Crystal  System  Theory  Remark  Result
gaseous InH3(OH2)  name: aquatrihydridoindium  ωB97M-V//ωB97X-D3(BJ)  -  H 1s share of the orbital emptied by vertical ionization 67 %; In 5p share of the orbital emptied by vertical ionization 26 %; root-mean-square radius of the orbital emptied by vertical ionization 1.8 Å
gaseous TaH5  name: tantalum pentahydride  ωB97M-V//ωB97X-D3(BJ)  -  H 1s share of the orbital emptied by vertical ionization 66 %; Ta 5d share of the orbital emptied by vertical ionization 30 %; root-mean-square radius of the orbital emptied by vertical ionization 1.6 Å
gaseous InH3(NCMe)  name: (acetonitrile)trihydridoindium  ωB97M-V//ωB97X-D3(BJ)  -  H 1s share of the orbital emptied by vertical ionization 67 %; In 5p share of the orbital emptied by vertical ionization 28 %; root-mean-square radius of the orbital emptied by vertical ionization 1.8 Å
gaseous (SiH2O)3  name: cyclotrisiloxane  ωB97M-V//ωB97X-D3(BJ)  -  H 1s share of the orbital emptied by vertical ionization 56 %; O 2p share of the orbital emptied by vertical ionization 35 %; Si 3p share of the orbital emptied by vertical ionization 6 %; root-mean-square radius of the orbital emptied by vertical ionization 2.6 Å
gaseous BH2(OH)  name: hydroxyborane  ωB97M-V//ωB97X-D3(BJ)  -  H 1s share of the orbital emptied by vertical ionization 47 %; O 2p share of the orbital emptied by vertical ionization 26 %; B 2p share of the orbital emptied by vertical ionization 20 %; share of the orbital emptied by vertical ionization that lies outside the free atoms' occupied shells 5 %; root-mean-square radius of the orbital emptied by vertical ionization 1.5 Å
gaseous LaH(vinyl)2  name: hydridodivinyllanthanum  ωB97M-V//ωB97X-D3(BJ)  -  H 1s share of the orbital emptied by vertical ionization 61 %; La 5d share of the orbital emptied by vertical ionization 20 %; C 2p share of the orbital emptied by vertical ionization 7 %; La 6s share of the orbital emptied by vertical ionization 5 %; root-mean-square radius of the orbital emptied by vertical ionization 1.6 Å
gaseous AlH2F  name: fluorodihydridoaluminium  ωB97M-V//ωB97X-D3(BJ)  -  H 1s share of the orbital emptied by vertical ionization 70 %; Al 3p share of the orbital emptied by vertical ionization 18 %; F 2p share of the orbital emptied by vertical ionization 8 %; root-mean-square radius of the orbital emptied by vertical ionization 1.7 Å
gaseous ZrHCl3  name: trichlorohydridozirconium  ωB97M-V//ωB97X-D3(BJ)  -  H 1s share of the orbital emptied by vertical ionization 59 %; Zr 4d share of the orbital emptied by vertical ionization 24 %; Zr 5s share of the orbital emptied by vertical ionization 8 %; root-mean-square radius of the orbital emptied by vertical ionization 1.3 Å
gaseous SiH3F  name: fluorosilane  ωB97M-V//ωB97X-D3(BJ)  -  H 1s share of the orbital emptied by vertical ionization 56 %; Si 3p share of the orbital emptied by vertical ionization 23 %; F 2p share of the orbital emptied by vertical ionization 17 %; root-mean-square radius of the orbital emptied by vertical ionization 1.6 Å
gaseous CoH2  name: cobalt dihydride  ωB97M-V//ωB97X-D3(BJ)  lacks the spin-orbit correction  H 1s share of the orbital emptied by vertical ionization 96 %; root-mean-square radius of the orbital emptied by vertical ionization 1.8 Å
gaseous YH2(NH2)  name: amidodihydridoyttrium  ωB97M-V//ωB97X-D3(BJ)  -  H 1s share of the orbital emptied by vertical ionization 79 %; Y 4d share of the orbital emptied by vertical ionization 14 %; share of the orbital emptied by vertical ionization that lies outside the free atoms' occupied shells 6 %; root-mean-square radius of the orbital emptied by vertical ionization 2.0 Å
gaseous PdH2  name: palladium dihydride  ωB97M-V//ωB97X-D3(BJ)  a species has a lower, rearranged form  H 1s share of the orbital emptied by vertical ionization 58 %; Pd 4d share of the orbital emptied by vertical ionization 38 %; root-mean-square radius of the orbital emptied by vertical ionization 1.6 Å
gaseous NiH2  name: nickel dihydride  ωB97M-V//ωB97X-D3(BJ)  a ground state's spin is unsure; spin-contaminated  H 1s share of the orbital emptied by vertical ionization 86 %; Ni 3d share of the orbital emptied by vertical ionization 9 %; share of the orbital emptied by vertical ionization that lies outside the free atoms' occupied shells 5 %; root-mean-square radius of the orbital emptied by vertical ionization 1.7 Å